r2SCAN run on BiAg₂Sb (space group #51), 1 + 1 superlattice finished: mean distance from Sb to its 12 nearest neighbours = 3.494 Å